| Compound | Space group | System | Theory | Remark | Result |
|---|---|---|---|---|---|
| Sc2AgAuAl2 | P3 | - | optB88-vdW | - | density of states N(E) averaged over approximately E$_F$ ± 0.4 eV 0.427 states/eV per atom |
| PtCu3Al | R3m | neutral Pt vacancy, 35-atom cell | DFT-r2SCAN | - | density of states N(E) averaged over approximately E$_F$ ± 0.4 eV 0.384 states/eV per atom |
| TiTa3RuCo7 | R3m | - | DFT-PBEsol | - | density of states N(E) averaged over approximately E$_F$ ± 0.4 eV 1.404 states/eV per atom; spin polarization near E$_F$ -6.86 %; largest atomic spin magnetic moment 0.413 μ_B |
| Ir$_3$Pt | P4/mmm | Vac$_\text{Pt}^{0}$ center, supercell of 48 atoms | DFT-HSE06 | - | density of states N(E) averaged over approximately E$_F$ ± 0.4 eV 0.798 states/eV per atom |
| Y$_2$Pt$_2$Bi | P4/mbm | Hf$_\text{Y}$ center, 1-in-12 replacement | SOGGA | doubtful | density of states N(E) averaged over approximately E$_F$ ± 0.4 eV 0.418 states/eV per atom |
| RhPd$_4$ | C2/m | - | DFT-HSE06 | doubtful: a missing or small moment may come from starting with too little spin, or none | density of states N(E) averaged over approximately E$_F$ ± 0.4 eV 1.154 states/eV per atom |
| Zr$_4$O | R$\bar{3}$ | Vac$_\text{O}^{0}$ center (site 2 of 2), supercell of 30 atoms | DFT-r2SCAN | - | density of states N(E) averaged over approximately E$_F$ ± 0.4 eV 0.668 states/eV per atom |
| LaScSn$_6$ | P4/mmm | Vac$_\text{La}^{0}$ center, supercell of 32 atoms | DFT-PBEsol | - | density of states N(E) averaged over approximately E$_F$ ± 0.4 eV 0.521 states/eV per atom |
| HfSeTe | C2/m | Hf$_\text{i}^{0}$ center, supercell of 36 atoms | r²SCAN+D3(BJ) | - | density of states N(E) averaged over approximately E$_F$ ± 0.4 eV 0.313 states/eV per atom |
| Sr$_3$Nb$_4$O$_{12}$ | Im$\bar{3}$ | Vac$_\text{Nb}^{0}$ center, supercell of 38 atoms | OFR2 | - | density of states N(E) averaged over approximately E$_F$ ± 0.4 eV 0.266 states/eV per atom |
| Ta$_{12}$V | R$\bar{3}$m | Va$_\text{Ta}^{0}$ center (16-fold site), supercell of 52 atoms | DFT-HSE06 | - | density of states N(E) averaged over approximately E$_F$ ± 0.4 eV 0.736 states/eV per atom |
| Zr$_2$WSi$_2$ | P4/mbm | Vac$_\text{Si}^{0}$ center, supercell of 30 atoms | DFT-r2SCAN | - | density of states N(E) averaged over approximately E$_F$ ± 0.4 eV 0.420 states/eV per atom |